DFT results

Sr2MgRh4As3 (C222) was studied in SOGGA, where its density of states within about 0.4 eV of the Fermi level equals 0.561 states/eV per atom. Within MS1, SrPd2Bi (R-3m) (remark: doubtful) is found to have a density of states within about 0.4 eV of the Fermi level of 0.462 states/eV per atom. The neutral boron self-interstitial in Sc3Ir3BGe2 (P31m) (27-atom host supercell) was studied in r2SCAN-L, where its density of states within about 0.4 eV of the Fermi level equals 0.301 states/eV per atom. An yttrium substitutional on barium (10-fold site) in Ba3AlO5 (I4/mcm) (1 out of 24) was studied in r2SCAN+SOC, where its density of states within about 0.4 eV of the Fermi level equals 0.772 states/eV per atom. WPd3 (Fmmm) was studied in SOGGA, where its density of states within about 0.4 eV of the Fermi level equals 0.627 states/eV per atom. Mg2NbIn (P4/mmm) was studied in rev-vdW-DF2, where its density of states within about 0.4 eV of the Fermi level equals 0.383 states/eV per atom. A phosphorus substitutional on silicon (site 2 of 2) in Ge9Si2C (P3m1) (1 out of 6) was studied in DFT (PBEsol), where its density of states within about 0.4 eV of the Fermi level equals 0.168 states/eV per atom. A neutral missing silver atom (site 2 of 5) in Ag12CuIn3 (P4/mmm) (32-atom host supercell) was studied in HSE06 hybrid DFT, where its density of states within about 0.4 eV of the Fermi level equals 0.275 states/eV per atom. A15 Ta3Au (Pm-3n) was studied in WC, where its density of states within about 0.4 eV of the Fermi level equals 1.121 states/eV per atom. Within DFT-LDA, a lead substitutional on magnesium in Ba5Mg4Au4 (P-1) (1 out of 8) is found to have a density of states within about 0.4 eV of the Fermi level of 0.652 states/eV per atom. Within BEEF-vdW, the neutral carbon interstitial in VMo2 (I4/mmm) (27-atom host supercell) is found to have a density of states within about 0.4 eV of the Fermi level of 0.596 states/eV per atom. W5Mo4 (I4/mmm) was studied in DFT (PBEsol), where its density of states within about 0.4 eV of the Fermi level equals 0.551 states/eV per atom. Within DFT (PBEsol), a neutral Mn interstitial in YMnSi (Pnma) (24-atom cell) (remark: doubtful) is found to have a density of states within about 0.4 eV of the Fermi level of 0.850 states/eV per atom, a spin polarisation near the Fermi level of -4.37 %, a net spin moment of the cell of 1.369 μB and a largest spin moment on one atom of 2.787 μB. Within HSE06 hybrid DFT, a neutral missing gallium atom in Sr3TaGa2O9 (P-3m1) (30-atom host supercell) is found to have a density of states within about 0.4 eV of the Fermi level of 0.484 states/eV per atom. A neutral missing calcium atom in CaFe2SiP (I4mm) (25-atom host supercell) was studied in r2SCAN+rVV10 (remark: doubtful: the cells may be in different spin or electronic states, so their differences needn't come from the stated change), where its density of states within about 0.4 eV of the Fermi level equals 0.459 states/eV per atom and its net spin moment of the cell equals 22.48 μB. W3VS5Se3 (P3m1) was studied in r2SCAN+D3(BJ), where its density of states within about 0.4 eV of the Fermi level equals 0.110 states/eV per atom, its spin polarisation near the Fermi level equals -38.91 % and its largest spin moment on one atom equals 0.963 μB. Within r2SCAN meta-GGA, Ru2RhNi2Al5 (P4mm) is found to have a density of states within about 0.4 eV of the Fermi level of 0.425 states/eV per atom. Within r2SCAN meta-GGA, NiCu3 (I4/mmm) is found to have a density of states within about 0.4 eV of the Fermi level of 0.561 states/eV per atom. Ta17NiB12 (Amm2) was studied in TM, where its density of states within about 0.4 eV of the Fermi level equals 0.368 states/eV per atom. Bi substituting for Sb (6-fold site) in YPd6Sb4 (P-6m2) (1 in 12) was studied in r2SCAN+SOC, where its density of states within about 0.4 eV of the Fermi level equals 0.428 states/eV per atom. Co3Ni4 (I4/mmm) was studied in BLYP, where its density of states within about 0.4 eV of the Fermi level equals 1.168 states/eV per atom, its spin polarisation near the Fermi level equals -66.07 % and its largest spin moment on one atom equals 1.649 μB. Within vdW-DF-cx, WAlO4 (Cmmm) is found to have a density of states within about 0.4 eV of the Fermi level of 0.204 states/eV per atom. HfVCo2Si2 (Pmn2_1) was studied in DFT-LDA, where its density of states within about 0.4 eV of the Fermi level equals 0.801 states/eV per atom. Within r2SCAN+rVV10, Ca4Rh4In15Sn (Amm2) is found to have a density of states within about 0.4 eV of the Fermi level of 0.214 states/eV per atom.